Calculated properties

Task: estimate the TASK result for defect complex V_In + 2 H near the heterointerface of an amorphous HfO2 film on amorphous In2O3 (0.8 Å deep in a-In2O3, measured from interface 1) (remark: one site in one model; the glass itself may hold the carrier; includes a wider rearrangement of the stack; involves a charge at which the stack's own anions bond to each other; the same calculation in HSE06 missed its lab check).
Answer: Fermi level above the amorphous In2O3 VBM at which charge states +4 and +3 have equal formation energy 0.28 eV and Fermi level above the amorphous In2O3 VBM at which charge states +3 and 0 have equal formation energy 0.07 eV